First-principles data

Within PBEsol+D3(BJ), the (100) surface of LaCu2GaSn (P4/nmm) (10.9 Å film) (remark: doubtful: it includes the strain energy of another functional's geometry) is found to have a surface energy of 1.83 J/m².